Calculated properties

When the band of the antisymmetric C-H stretch of CH3 bonded to C (6 modes per cell) at the reacting site after the step Si-H* + Hf(NEtMe)4 → Si-Hf(NEtMe)3* + HNEtMe on 2×1-reconstructed (100) face of silicon with one hydrogen atom chemisorbed on every dimer atom (computational cell 1.2 nm² in area) is calculated with PBEsol (remark: the product may have lower forms), the harmonic band position averaged over modes with intensities as weights is 3028 cm-1.